Formula, Space group, Theory, Remark, ΔE_mix vs. R3m CsBiSTe and R3m CsBiSSe [meV per atom]
Cs3Bi3S3Te2Se, Cm, WC, doubtful: it includes the strain energy of another functional's geometry, 9.212